Calculated properties

* amorphous Al2O3 with 7.2 OH per nm², surface Al atom (bonded to 5 O, and to N of the adsorbate; 1.9 Å below the adsorbate-free surface's top heavy atom) beside intact adsorbed HNEtMe, coverage 0.90 per nm²: HSE06 ΔSCF on r2SCAN+rVV10 geometries (remark: one small patch, and a learned potential made the glass; the surface is metastable, as it has a lower form) aluminum 2p3/2 core-electron binding energy shift (ΔCEBE) from the same level in the substrate 0.47 eV
* clean (110)-oriented NiAl surface, surface Al atom (bonded to 6 Ni and 4 Al, and to Cl of the adsorbate; level with the adsorbate-free surface's top heavy atom) beside reacted SiMeCl3 (split into CH3Cl2Si (on Ni) and Cl (on Al and Ni)), θ = 1.08 nm⁻²: r2SCAN ΔSCF on r2SCAN+rVV10 geometries (remark: its lab check passed, but had no case like this; other products may be lower) aluminum 2p3/2 core-electron binding energy shift (ΔCEBE) from the same level in the substrate 0.51 eV, initial-state component of the Al 2p3/2 binding energy shift with respect to the substrate line 0.60 eV, final-state relaxation term in BE(Al 2p3/2) − BE(substrate Al 2p3/2) -0.09 eV
* clean (110)-oriented RuAl surface, Al atom (in CH3AlCl; bonded to C and Cl, and to 2 Ru of the surface) of reacted AlMeCl2 (split into CH3AlCl (on Ru) and Cl (on Al and Ru)), θ = 1.00 nm⁻²: PBEsol ΔSCF on r2SCAN+rVV10 geometries (remark: its lab check passed, but had no case like this; other products may be lower) aluminum 2p3/2 core-electron binding energy shift (ΔCEBE) from the same level in the substrate 1.19 eV
* amorphous SiO₂ surface at a coverage of 4.1 OH per nm², Al atom (in C6H20AlN3; bonded to 3 N, and to O of the surface) of reacted Al(NMe2)3 (turned into C6H20AlN3 (with H2 from the slab, on O)), θ = 0.69 nm⁻²: HSE06 ΔSCF on r2SCAN+rVV10 geometries (remark: not checked against measurements; one small patch, and a learned potential made the glass; the surface is metastable, as it has a lower form; other products may be lower) core-level Al 2p3/2 binding-energy shift (relative to Al bonded to 3 N in gaseous Al(NMe2)3) 1.21 eV
* gaseous aluminium tribromide (AlBr3), Al atom (bonded to 3 Br), in the isolated-molecule limit: RPBE ΔSCF on r2SCAN+rVV10 geometries (remark: its lab check passed, but lacked some of these elements) XPS chemical shift of Al 2p3/2 vs. Al bonded to 3 Cl in AlCl₃(g) -0.42 eV
* bare AlN(10-10), surface Al atom (bonded to 3 N, and to Cl of the adsorbate; level with the adsorbate-free surface's top heavy atom; Al-N 1.78 to 1.90 Å, Al-adsorbate Cl 2.36 Å; one of 2 alike) beside intact adsorbed HfCl4, coverage 1.08 per nm²: PBEsol ΔSCF on r2SCAN+rVV10 geometries (remark: its lab check passed, but had no case like this) aluminum 2p3/2 core-electron binding energy shift (ΔCEBE) from the same level in the substrate 0.51 eV
* (0001) surface of 4H-SiC with every top-layer Si atom terminated by a single OH, Al atom (bonded to 3 C, and to O of the surface) of intact adsorbed AlEt3, θ = 1.02 nm⁻²: r2SCAN ΔSCF on r2SCAN+rVV10 geometries (remark: not checked against measurements; an idealized termination) Al 2p3/2 BE shift vs. Al bonded to 3 C in AlEt3(g) -1.94 eV, initial-state part of the Al 2p3/2 shift (relative to Al bonded to 3 C in gaseous AlEt3) -0.73 eV, final-state (screening) part of the Al 2p3/2 shift (relative to Al bonded to 3 C in gaseous AlEt3) -1.21 eV
* β-Si3N4(0001) with 6.0 NH2 and 6.0 NH per nm², Al atom (bonded to 3 C, and to N of the surface) of intact adsorbed AlEt3, coverage 0.67 per nm²: PBEsol ΔSCF on r2SCAN+rVV10 geometries (remark: not checked against measurements) Al 2p3/2 BE shift vs. Al bonded to 3 C in AlEt3(g) -3.17 eV